Task: estimate the DD-RSH-CAM result for Rh replacing Ga (Rh_Ga) in CuAu-ordered GaAlAs2 (ordered alloy).
Answer: r_min(Rh–As), charge state q = +2 2.35 Å, Δr(Rh) from the lattice site, q = +2 0.07 Å, r_min(Rh–As), charge state q = +1 2.38 Å, Δr(Rh) from the lattice site, q = +1 0.04 Å, r_min(Rh–As), charge state q = 0 2.40 Å and Δr(Rh) from the lattice site, q = 0 0.01 Å

Task: estimate the DD-RSH-CAM result for Rh replacing Ga (Rh_Ga) in zinc-blende gallium monoarsenide (F-43m, #216).
Answer: r_min(Rh–As), charge state q = +1 2.38 Å, Δr(Rh) from the lattice site, q = +1 0.01 Å, r_min(Rh–As), charge state q = 0 2.35 Å, Δr(Rh) from the lattice site, q = 0 0.26 Å, r_min(Rh–As), charge state q = -1 2.42 Å and Δr(Rh) from the lattice site, q = -1 0.06 Å

Task: estimate the DD-RSH-CAM result for Rh replacing Al (Rh_Al) in zinc-blende aluminium arsenide.
Answer: r_min(Rh–As), charge state q = 0 2.38 Å, Δr(Rh) from the lattice site, q = 0 0.27 Å, r_min(Rh–As), charge state q = -1 2.46 Å, Δr(Rh) from the lattice site, q = -1 0.04 Å, r_min(Rh–As), charge state q = -2 2.42 Å and Δr(Rh) from the lattice site, q = -2 0.25 Å